Al5N2P3 (Imm2) was studied in MS2, where its effective mass of electrons equals 0.25 m0. Within HSE06, Ba4As2HBr (R-3m) (-1.5% biaxial strain in the (0001) plane) is found to have a theoretical minimum vertical band gap of 1.892 eV, a ΔE vs. the undeformed cell of 2.514 meV/atom and a half-trace of the in-plane stress tensor (compression negative) of -0.763 GPa. Within r²SCAN, ZnScSe2 (R-3m) (in the unit cell of MgScSe2) is found to have a softest optical mode frequency at q = 0 (negative if unstable) of 73.39 cm-1, a phonon contribution to the basal-plane electrical resistivity at 300 K of 74.94 μΩ-cm, a phonon-induced electrical resistivity in the c direction at 300 K of 60.03 μΩ-cm, an electron-phonon interaction constant lambda of 0.429 and an electron mean free path at 300 K of 3.754 nm. HfNbRuZn (I4/mmm) (shear strain of +3.38% between the [001] and [110] directions) was studied in GGA-PBEsol (remark: without LO-TO splitting), where its highest optical phonon frequency at Γ equals 218 cm-1.